DFT results

With PET-MAD-S 1.6 (machine-learned potential), we obtain for Al2GaLa2Si3 (Pm) a Hill-averaged shear modulus G_H of 44.83 GPa, an isotropic Young's modulus in the Voigt–Reuss–Hill (VRH) scheme of 108.3 GPa, a highest zone-center phonon frequency of the computed cell of 328.4 cm-1, a ΔH_mix relative to La2GaAl5 (Amm2) and La2GaSi5 (Amm2) of -34.77 meV/atom, a Poisson's ratio from the Hill-averaged bulk and shear moduli of 0.208 and a polycrystalline longitudinal elastic wave velocity v_l of 4.986 km/s. Calculations on Cd4Pt4SiGe3 (Pm) with PET-OMAD-S (machine-learned potential) (remark: doubtful: it relaxed to a cell whose proportions differ from the given one's by over 8%) yield a Hill-averaged shear modulus G_H of 27.83 GPa, an isotropic Young's modulus in the Voigt–Reuss–Hill (VRH) scheme of 77.55 GPa, a highest zone-center phonon frequency of the computed cell of 315.4 cm-1, a ΔH_mix relative to CdPtSi (Pnma) and CdPtGe (Pnma) of -0.807 meV/atom, a Poisson's ratio from the Hill-averaged bulk and shear moduli of 0.393 and a polycrystalline longitudinal elastic wave velocity v_l of 3.651 km/s. With PET-OMat-S (machine-learned potential), we obtain for AlVO4 (Cmcm) a Hill-averaged shear modulus G_H of 79.23 GPa, an isotropic Young's modulus in the Voigt–Reuss–Hill (VRH) scheme of 190.0 GPa, a Poisson's ratio from the Hill-averaged bulk and shear moduli of 0.199, a polycrystalline longitudinal elastic wave velocity v_l of 7.773 km/s, an aggregate shear-wave velocity V_S of 4.766 km/s and a θ_D from elastic constants of 698.8 K. Calculations on Ga3AlSeTe5 (Cm) with PET-OMAD-S (machine-learned potential) yield a Hill-averaged shear modulus G_H of 18.14 GPa, an isotropic Young's modulus in the Voigt–Reuss–Hill (VRH) scheme of 43.98 GPa, a Poisson's ratio from the Hill-averaged bulk and shear moduli of 0.212, a polycrystalline longitudinal elastic wave velocity v_l of 3.053 km/s, an aggregate shear-wave velocity V_S of 1.845 km/s and a θ_D from elastic constants of 196.1 K.